Simulation summary

Au5Sn2Ge2 (C2/m) | r²SCAN | ε″ (interband, 0.5 eV) 69 | ε″ (interband, 0.75 eV) 61 | ε″ (interband, 1 eV) 51 | ε″ (interband, 1.25 eV) 43 | ε″ (interband, 1.5 eV) 39 | ε″ (interband, 2 eV) 24
SrAg6In2 (P4/mmm) | r²SCAN | ε″ (interband, 3 eV) 3.9 | ε″ (interband, 5 eV) 3.8
YbBO2(OH) (P2_1/c) | r²SCAN | ε″ (interband, 0.5 eV) 2.1 | ε″ (interband, 0.75 eV) 0.98 | ε″ (interband, 1 eV) 0.57 | ε″ (interband, 1.25 eV) 0.48 | ε″ (interband, 1.5 eV) 1.6 | ε″ (interband, 2 eV) 2.0
Ca6AgIn5 (P2/m) | r²SCAN | ε″ (interband, 0.5 eV) 43 | ε″ (interband, 0.75 eV) 21 | ε″ (interband, 1 eV) 13 | ε″ (interband, 1.25 eV) 13 | ε″ (interband, 1.5 eV) 12 | ε″ (interband, 2 eV) 11